compound & symmetry & system & functional & result \\
\hline
zinc blende SiGe & - & biaxially strained by -1% in the (001) plane & MACE-MPA-0 (machine-learned potential) & ΔE vs. the undeformed cell 1.610 meV per atom; average in-plane normal stress (+ tensile, − compressive) -1.194 GPa \\
Sn4GeSiO8 & P3m1 & - & SevenNet-0 (machine-learned potential) & average volume per atom 17.1 Å^3/atom \\